Computed values

Bi4Se3O4 in Amm2, -3.6% biaxial strain in the (010) plane by r2SCAN → E(ε) − E(0) 20.22 meV/atom, avg. in-plane stress (+ = tension) -4.739 GPa
SrMgZn2F8 in Cmmm, +0.8% biaxial strain in the (001) plane by HSE06+BSE → EB of the lowest-lying direct exciton 1.995 eV, refractive index at λ = 589 nm from the Bethe–Salpeter equation 1.532